Calculated properties

Cu2CaSr2TlO7 [P4/mmm] by DFT (r2SCAN) → mean Bader basin volume (Tl) 18.3 Å³, mean Bader basin volume (Sr) 15.8 Å³, mean Bader basin volume (Ca) 10.8 Å³, mean Bader basin volume (Cu) 9.2 Å³, mean Bader basin volume (O) 12.9 Å³